{"compound": "AlN (aluminum nitride)", "space_group": "No. 186", "system": "periodically ordered alloy containing 1 Sc_Al per 8 Al lattice sites, B4 parent lattice, cell formula Al₇ScN₈, cell symmetry P3m1, total charge 0, tensile axis [0001], uniaxial stress conditions", "method": "DFT (r2SCAN)", "true tensile stress at 15% strain [GPa]": 36.4, "true tensile stress at 15.6% strain [GPa]": 36.4, "true tensile stress at 16% strain [GPa]": 36.4}
{"compound": "RuAl (ruthenium aluminide)", "space_group": "No. 221", "system": "strained along the (110) plane normal, no lateral cell relaxation", "method": "RPBE", "true tensile stress at 1.2% strain [GPa]": 3.91, "true tensile stress at 3% strain [GPa]": 9.16, "true tensile stress at 6% strain [GPa]": 16.4, "true tensile stress at 9% strain [GPa]": 21.9, "true tensile stress at 12% strain [GPa]": 26.1, "true tensile stress at 15% strain [GPa]": 29.1}
{"compound": "Si (silicon)", "space_group": "No. 227", "system": "uniaxial tension along [111] superimposed on a constant hydrostatic tensile stress of 2 GPa, other stress components relaxed, stress and strain relative to the hydrostatic state", "method": "RPBE", "true tensile stress at 1% strain [GPa]": 1.62, "true tensile stress at 2.5% strain [GPa]": 3.95, "true tensile stress at 5% strain [GPa]": 7.52, "true tensile stress at 7.5% strain [GPa]": 10.6, "true tensile stress at 10% strain [GPa]": 13.1, "true tensile stress at 12.5% strain [GPa]": 14.9}